First-principles data

| Compound | Symmetry | Case | Theory | Remark | Result |
|---|---|---|---|---|---|
| monoclinic HfO2 | P21/c | P on O's site, on the O site with 3 Hf neighbours at a mean 2.08 Å, net spin 0 μB at charge +7 and 1 μB at charge +6 | DFT-HSE06 | it has rearranged away from the named sites; one charge is never the lowest (negative U); an unsure charge correction; the host also self-traps holes; such barriers missed their lab check, and real ones can be far lower | E_b,p (classical, CC diagram, q = +6 before capture) 0.03 eV; E_b (Marcus), hole capture, q = +6 0.11 eV |
| beta-Si3N4 | P63/m | interstitial Ir, net spin 1 μB at charge -2 and 0 μB at charge -3, in a metastable form at charge -2 | DD-r2SCAN | one charge is never the lowest (negative U); such barriers missed their lab check, and real ones can be far lower | classical barrier for electron capture at charge state -2 (configuration-coordinate diagram) 0.31 eV; Marcus activation energy for electron capture by the defect in charge state -2 0.29 eV; E_b (Marcus), hole capture, q = -3 2.11 eV |